r2SCAN predicts that a pair made of Hf-site Y and Hf-site Al in ordered Hf0.5Zr0.5O2 (Pc) (polar orthorhombic phase, Hf and Zr in alternate (001) planes, charge -2) (remark: such values missed their lab check) has an initial-state O 1s binding-energy shift from the perfect crystal (one atom 1.2 Å from the defect's centre) of -0.66 eV, an initial-state O 1s binding-energy shift from the perfect crystal (one atom 1.4 Å from the defect's centre) of -0.73 eV, an initial-state O 1s binding-energy shift from the perfect crystal (one atom 2.3 Å from the defect's centre) of -0.46 eV, an initial-state O 1s binding-energy shift from the perfect crystal (one atom 2.8 Å from the defect's centre, the lower in value of 2 sorts there) of -0.50 eV, an initial-state O 1s binding-energy shift from the perfect crystal (one atom 2.8 Å from the defect's centre, the higher in value of 2 sorts there) of -0.44 eV and an initial-state O 1s binding-energy shift from the perfect crystal (mean over 2 atoms 2.9 Å from the defect's centre) of -0.52 eV. r2SCAN predicts that a pair made of La-site Y and La-site Sr in A-type La2O3 (charge -1) (remark: such values missed their lab check) has an initial-state O 1s binding-energy shift from the perfect crystal (one atom 1.3 Å from the defect's centre) of -0.37 eV, an initial-state O 1s binding-energy shift from the perfect crystal (one atom 1.9 Å from the defect's centre) of -0.23 eV, an initial-state O 1s binding-energy shift from the perfect crystal (one atom 3.0 Å from the defect's centre) of -0.16 eV, an initial-state O 1s binding-energy shift from the perfect crystal (one atom 3.1 Å from the defect's centre, the lower in value of 2 sorts there) of -0.29 eV, an initial-state O 1s binding-energy shift from the perfect crystal (one atom 3.1 Å from the defect's centre, the higher in value of 2 sorts there) of -0.17 eV and an initial-state O 1s binding-energy shift from the perfect crystal (one atom 3.2 Å from the defect's centre) of -0.26 eV.